First-principles data

A nanosheet of PbAt₂ [R3̄m] (2 monolayers) was studied in GGA-PBEsol, where its electron affinity (EA) equals 4.00 eV.